Calculated properties

Within harmonic transition-state theory on rev-vdW-DF2, HCOOH* → HCO* + OH* on the Ru(0001) surface with 1.3 (Cp) nm⁻² preadsorbed (1.59 nm² cell) (remark: this method missed its lab check on clean surfaces' barriers; any barrier to entering the layer is left out) is found to have a log10(reaction probability per collision from the gas) at 300 °C, site blocking by the layer ignored of 0.0.
Ir on Zn's site in wurtzite ZnO in P63mc (charge 0, spin 3/2, about C3v symmetry, nucleus: Ir with 4 O at 2.13 to 2.15 Å, part of the defect and with the most spin) was studied in PBEsol on HSE06 geometries (remark: transition-metal guests' couplings missed their lab check; the orbital term is left out, and may be large; the isotropic part lacks core polarization), where its anisotropic ¹⁹³Ir hyperfine constant b (A∥ = a + 2b) equals 0.79 MHz.